Computed values

amorphous multicomponent oxide with In, Ga and Zn cations in a mole ratio of 1:4:1, Ga atom (bonded to 4 O; 3.02 Å from the defect) at interstitial H (charge -1; as a hydroxyl; nearest metals Ga at 2.3 Å, Zn at 2.6 Å, Ga at 2.6 Å, In at 2.8 Å and Zn at 2.9 Å) | HSE06 on r2SCAN geometries (remark: such values missed their lab check; a learned potential made the glass; metals trap two of the electrons, and in HSE06 such forms are almost never as stable as charge +1; includes a lasting rearrangement of the glass) | ⁷¹Ga quadrupole coupling constant (C_Q) -15.3 MHz
amorphous Ga-Zn mixed oxide with a molar Ga-to-Zn ratio of 5:1, Ga atom (bonded to 4 O; 3.28 Å from the defect) at an O vacancy (charge +2; the missing O was bonded to 2 Ga and 1 Zn; nearest metals Ga at 2.1 Å, Ga at 2.5 Å, Zn at 2.6 Å, Ga at 2.9 Å and Ga at 3.3 Å) | HSE06 on r2SCAN geometries (remark: such values missed their lab check; a learned potential made the glass; includes a lasting rearrangement of the glass) | ⁷¹Ga quadrupole coupling constant (C_Q) 18.9 MHz
a-Ga2O3, Ga atom (bonded to 3 O and 1 H; to 4 O without the defect; 1.70 Å from the defect) at an O vacancy holding one H (charge +1; as H on metal; the missing O was bonded to 3 Ga; nearest metals Ga at 1.7 Å, Ga at 1.9 Å, Ga at 2.8 Å, Ga at 2.9 Å and Ga at 3.2 Å) | HSE06 on r2SCAN geometries (remark: such values missed their lab check; a learned potential made the glass) | ⁷¹Ga quadrupole coupling constant (C_Q) 30.2 MHz
amorphous Ga-Zn mixed oxide with a molar Ga-to-Zn ratio of 1:1, Ga atom (bonded to 4 O; 3.26 Å from the defect) at an O vacancy (charge 0; the missing O was bonded to 4 Zn; nearest metals Zn at 1.8 Å, Zn at 1.8 Å, Zn at 1.9 Å, Zn at 3.0 Å and Ga at 3.3 Å) | r²SCAN (remark: such values missed their lab check; a learned potential made the glass) | ⁷¹Ga quadrupole coupling constant (C_Q) -9.8 MHz | η_Q 0.81